Calculated properties

rhombohedral AlPd6(0001) surface in R-3m by r2SCAN+rVV10 -> work function 4.87 eV
rhombohedral Cu3IrLa2(01-12) surface in R-3m by r²SCAN -> work function 2.80 eV
Hf2NiAl3 in P63/mmc, (11-20) surface by r²SCAN -> work function 4.31 eV
NbOsSi in Pnma, (012) surface by r²SCAN -> work function 4.36 eV
Sc4S5 in I4/m, (310) surface by r²SCAN -> work function 3.35 eV
hexagonal Ga3Ti2Zr3(10-12) surface in P63/mcm by r²SCAN -> work function 4.07 eV
CaHf3N4 in P63/mmc, (10-12) surface by r²SCAN -> work function 2.90 eV
orthorhombic N5Ti4Y(011) surface in Immm by r²SCAN -> work function 3.52 eV
hexagonal Laves phase Ru2Sc(10-12) surface by r2SCAN+rVV10 -> work function 3.98 eV
orthorhombic BTaW(101) surface in Cmcm by r²SCAN -> work function 4.80 eV
Fe3SnSi in R-3m, (0001) surface by r²SCAN -> work function 4.74 eV
SrAuGa in P213, (100) surface by r2SCAN+rVV10 -> work function 3.15 eV
cubic BDy2Rh6(110) surface in Fm-3m by r²SCAN -> work function 4.03 eV
monoclinic Al19Co6(310) surface in C2/m, NSP calculation by r²SCAN -> work function 4.43 eV
hexagonal Fe3MnZr2(21-30) surface in P63/mmc by r²SCAN -> work function 3.72 eV
orthorhombic B2CoW2(112) surface in Immm, NSP calculation by r²SCAN -> work function 4.97 eV
tetragonal Ru2SnU2(310) surface in P4/mbm by r²SCAN -> work function 3.76 eV
orthorhombic Al3Si4Th2(021) surface in Cmce by r²SCAN -> work function 4.46 eV
HfMoAl6 in P4/mmm, (101) surface by r²SCAN -> work function 4.25 eV
HfIn in P4/mmm, (101) surface by r2SCAN+rVV10 -> work function 4.31 eV
orthorhombic Pd2Ta(013) surface in Immm by r²SCAN -> work function 4.69 eV
cubic NiSc(110) surface in Pm-3m, NSP calculation by PBEsol -> work function 3.59 eV
tetragonal Mg2RuSc2(001) surface in I4/mmm by r²SCAN -> work function 3.25 eV
Zr5N2 in C2/c, (110) surface by r2SCAN+rVV10 -> work function 3.52 eV
A15 IrMo3(111) surface by PBEsol -> work function 4.37 eV
monoclinic C2TiV(101) surface in C2/m by r²SCAN -> work function 4.03 eV
cubic SiW(210) surface in P213 by r²SCAN -> work function 4.64 eV
hexagonal Cr3SiTi2(10-10) surface in P63/mmc, NSP calculation by r²SCAN -> work function 4.15 eV
monoclinic Ni2Te3Ti(10-1) surface in P21/m by r2SCAN+rVV10 -> work function 4.86 eV
BiPdTe in P213, (201) surface by r2SCAN+rVV10 -> work function 4.63 eV
cubic DyTl(221) surface in Pm-3m by r²SCAN -> work function 3.61 eV
TaGeSi in P3212, (0001) surface by r²SCAN -> work function 4.36 eV